Calculated properties

Calculations on Fe8N7 in R-3m (species: N2) with DFT (r2SCAN) yield a N<sub>2</sub> release energy of 0.48 eV per molecule and a weight fraction released as N<sub>2</sub> in the first step of 15.4 %.